r2SCAN+rVV10 predicts that Sr4Se3S (space group Pm-3m) has an enthalpy of formation of -2.40 eV/atom. r2SCAN gives monoclinic AlMn₅B₆ (space group P2₁/m, #11) an enthalpy of formation of -0.36 eV/atom. r2SCAN gives rhombohedral ordered LaW₀.₅Mo₀.₅N₃ (space group R3, #146) an enthalpy of formation of -1.12 eV/atom. r2SCAN+rVV10 gives monoclinic ThAgNdTe₄ (space group P2/m, #10) an enthalpy of formation of -1.19 eV/atom. r2SCAN gives monoclinic ordered Ge₀.₅Si₀.₅O₂ (space group C2, #5) an enthalpy of formation of -2.38 eV/atom. HSE06 predicts that orthorhombic Ta₂SrO₄ (space group Pbcm, #57) has an enthalpy of formation of -2.72 eV/atom. r2SCAN+rVV10 predicts that orthorhombic TiGaInO₅ (space group Pnma, #62) has an enthalpy of formation of -2.48 eV/atom. r2SCAN predicts that Cd4PoSe3 (space group I-42m) has an enthalpy of formation of -0.65 eV/atom.